Simulation summary

BaAg2HfSe4 (010) in #23, slab thickness = 11.4 Å | hybrid DFT (HSE06) | electron affinity: 3.89 eV